DFT results

Crystal; Space group; Functional; Remark; Excess enthalpy over a mechanical mixture of P2/m Mg2HfTiN4 and P2/m Zn2HfTiN4 [meV/atom]
monoclinic MgZnHfTiN4; P2/m; LDA (VWN); doubtful: it includes the strain energy of another functional's geometry; -9.102